One impact of a neutral 25 eV Ar atom on α-quartz SiO2(0001) with a geminal silanol density of 9.7 nm⁻² (perpendicular impact, aimed 1.53 Å laterally from a surface O at the very top and 1.77 Å from a H atom 0.1 Å beneath the top, 0 K slab, at the instant of greatest force on the projectile) was studied in r2SCAN molecular dynamics (remark: the total energy wasn't well conserved; one trajectory, not a mean), where its kinetic energy of the projectile equals 9.66 eV. One impact of a neutral 5 eV F atom on unsupported monolayer graphene (incident along the normal, aimed at a point 0.1 Å from the highest C atom, on a line that passes 0.10 Å from C at the top and 1.36 Å from C at the top, slab at 0 K, depths below the host's highest atom, negative above it) was studied in r2SCAN molecular dynamics (remark: the total energy wasn't well conserved; one trajectory, not a mean), where its kinetic energy of the projectile (at 1.1 fs) equals 6.30 eV, its kinetic energy of the projectile (at 8.9 fs) equals 6.54 eV, its kinetic energy of the projectile (at 16.7 fs) equals 6.22 eV, its kinetic energy of the projectile (at 24.7 fs) equals 0.55 eV, its kinetic energy of the projectile (at 32.6 fs) equals 0.66 eV and its kinetic energy of the projectile (at 53 fs) equals 1.08 eV. One impact of a neutral 25 eV Xe atom on bare Mo(110) surface (normal incidence, impact parameters 0.87 Å to top-layer Mo and 0.84 Å to Mo at depth 2.1 Å, slab at 0 K, depth measured from the topmost host atom, positive inward) was studied in r2SCAN molecular dynamics (remark: one trajectory, not a mean), where its kinetic energy of the projectile (at 60.9 fs) equals 5.55 eV, its kinetic energy of the projectile (at 104.4 fs) equals 0.26 eV, its kinetic energy of the projectile (at 187.6 fs) equals 1.13 eV, its kinetic energy of the projectile (at 271.6 fs) equals 1.63 eV, its kinetic energy of the projectile (at 349.6 fs) equals 1.95 eV and its kinetic energy of the projectile (at 421.6 fs) equals 1.92 eV. Within r2SCAN molecular dynamics, one impact of a neutral 8 eV He atom on bare W(100) surface (normal incidence, impact parameters 1.87 Å to top-layer W and 0.60 Å to W at depth 1.5 Å, slab at 0 K, depth measured from the topmost host atom, positive inward) (remark: one trajectory, not a mean) is found to have a kinetic energy of the projectile (at 0.7 fs) of 7.93 eV, a kinetic energy of the projectile (at 4 fs) of 7.75 eV, a kinetic energy of the projectile (at 7.4 fs) of 7.32 eV, a kinetic energy of the projectile (at 10.9 fs) of 6.43 eV, a kinetic energy of the projectile (at 14.8 fs) of 4.84 eV and a kinetic energy of the projectile (at 20.7 fs) of 1.47 eV. One impact of a neutral 15 eV Ar atom on clean Si0.5Ge0.5(100)-p(2×2) surface with buckled dimers (incident along the normal, aimed at a point 0.1 Å from the highest atom, which is Ge, on a line that passes 0.09 Å from Ge at the top and 1.84 Å from Ge 1.7 Å below the top, slab at 0 K, depths below the host's highest atom, negative above it) was studied in r2SCAN molecular dynamics (remark: one trajectory, not a mean), where its kinetic energy of the projectile (at 1.3 fs) equals 15.00 eV, its kinetic energy of the projectile (at 8.9 fs) equals 14.88 eV, its kinetic energy of the projectile (at 16.7 fs) equals 14.14 eV, its kinetic energy of the projectile (at 24.8 fs) equals 10.83 eV, its kinetic energy of the projectile (at 32.9 fs) equals 2.56 eV and its kinetic energy of the projectile (at 46.9 fs) equals 0.58 eV. One impact of a neutral 25 eV Ar atom on Si(100)-(2×1), with one OH and one H on each dimer, and every OH on the same side of the row, after 3.4 exchanges per nm² of OH for Cl (normal impact, in-plane distance from the aim point 1.39 Å for Cl (height 1.9 Å) and 1.74 Å for Si (depth 0.1 Å), sample at 0 K, depths referenced to the topmost host atom, negative outward) was studied in r2SCAN molecular dynamics (remark: one trajectory, not a mean), where its kinetic energy of the projectile (at 1.2 fs) equals 25.01 eV, its kinetic energy of the projectile (at 7.1 fs) equals 24.95 eV, its kinetic energy of the projectile (at 13 fs) equals 24.35 eV, its kinetic energy of the projectile (at 19.1 fs) equals 21.44 eV, its kinetic energy of the projectile (at 25.9 fs) equals 16.38 eV and its kinetic energy of the projectile (at 33.3 fs) equals 15.96 eV. Within r2SCAN molecular dynamics, one impact of a neutral 25 eV Ar atom on hydroxylated monoclinic HfO2(-111) with 2.3 terminal OH and 2.3 bridging OH per nm², after 4.6 exchanges per nm² of OH for F (0° incidence (along the normal), aimed 0.1 Å from the top Hf atom, passing an F 0.6 Å above the top at 1.88 Å and an Hf 0.4 Å below the top at 0.10 Å, slab temperature 0 K, depths from the uppermost host atom, positive into the slab) (remark: the total energy wasn't well conserved; one trajectory, not a mean) is found to have a kinetic energy of the projectile (at 1.2 fs) of 25.02 eV, a kinetic energy of the projectile (at 7.1 fs) of 25.06 eV, a kinetic energy of the projectile (at 13 fs) of 25.07 eV, a kinetic energy of the projectile (at 18.9 fs) of 24.43 eV, a kinetic energy of the projectile (at 24.9 fs) of 17.44 eV and a kinetic energy of the projectile (at 30 fs) of 1.19 eV. One impact of a neutral 25 eV Ar atom on β-Si3N4(0001) with 6.0 NH2 and 6.0 NH per nm² and a NH2-for-Cl exchange density of 6.0 nm⁻² (0° incidence (along the normal), aimed 0.1 Å from the top Si atom, passing an Cl 1.7 Å above the top at 1.00 Å and an Si 0.1 Å below the top at 0.10 Å, slab temperature 0 K, depths from the uppermost host atom, positive into the slab) was studied in r2SCAN molecular dynamics (remark: one trajectory, not a mean), where its kinetic energy of the projectile (at 1.2 fs) equals 25.01 eV, its kinetic energy of the projectile (at 7.1 fs) equals 24.91 eV, its kinetic energy of the projectile (at 13 fs) equals 23.93 eV, its kinetic energy of the projectile (at 19 fs) equals 19.13 eV, its kinetic energy of the projectile (at 24.2 fs) equals 12.19 eV and its kinetic energy of the projectile (at 27.1 fs) equals 9.94 eV.